Computed values

Calculations on Nb₃Se₂ in I4/mmm, No. 139 (scheme: MBD-FI, parts: layers) with HSE06+MBD-FI yield an exfoliation energy E_exf from HSE06 with the MBD-FI dispersion correction of 34.5 meV/Å². With HSE06+MBD-FI, we obtain for Ge2As2Se5 in P-3m1 (scheme: MBD-FI, parts: layers) an exfoliation energy E_exf from HSE06 with the MBD-FI dispersion correction of 11.0 meV/Å². With HSE06+MBD-FI (on r2SCAN+rVV10's structures), we obtain for 3R-NbS₂ (scheme: MBD-FI, parts: layers) an exfoliation energy E_exf from HSE06 with the MBD-FI dispersion correction of 21.7 meV/Å².